HSE06 hybrid DFT gives the vacancy-N pair (VO–NO) in zinc oxide (ZnO) (charge 0, spin 1/2, about Cs symmetry, nucleus: Zn with 3 O at 1.94 to 1.95 Å, with the most spin, mean of 2 alike) (remark: this charge is never the stable one) a quadrupole coupling eQVzz/h of ⁶⁷Zn of 38.3 MHz, a field-gradient asymmetry η of 0.07, a net spin on the atom (in its Voronoi cell) of 0.186 electrons, a net s spin on the atom (in its PAW sphere) of 0.025 electrons, a net p spin on the atom (in its PAW sphere) of 0.031 electrons and a net d spin on the atom (in its PAW sphere) of 0.005 electrons.
DD-PBE0 on HSE06 geometries gives a vacancy of In in InGaZnO4 (P2/m) (Ga and Zn ordered in rows, charge -2, spin 1/2, on the In site with 6 O at a mean 2.19 Å, about Cs symmetry, nucleus: Zn with 5 O at 1.96 to 2.21 Å, 2.02 Å from the atom with the most spin) a quadrupole coupling eQVzz/h of ⁶⁷Zn of -7.97 MHz and a net spin on the atom (in its Voronoi cell) of 0.006 electrons.